According to HSE06, Pb on the Zr site (Pb_Zr) in monoclinic ZrO2 (space group P21/c) (charge -1, spin 1/2, about C1 symmetry, nucleus: Pb with 7 O at 2.17 to 2.48 Å, part of the defect and with the most spin) (remark: this charge is never the stable one; the isotropic part lacks core polarization) has an isotropic ²⁰⁷Pb hyperfine coupling a of 42928 MHz and an anisotropic ²⁰⁷Pb hyperfine constant b (A∥ = a + 2b) of 22.8 MHz.